densified a-SiO2, one Ne atom, at the bottleneck of one simulation cell, within a ring of 7 Si and 7 O, centered 2.06 Å from the nearest atom of the unperturbed glass, shortest contact Ne···O 2.30 Å; r2SCAN+rVV10 (remark: the glass is a bond-switching model); hop length d over the migration barrier 4.9 angstrom; Δr_max of the glass atoms (initial to final state of the jump) 0.3 angstrom; diffusion barrier of that individual hop from its less stable site, with coarser settings 0.36 eV; Em of that single hop from its lower-energy site (coarser settings) 0.97 eV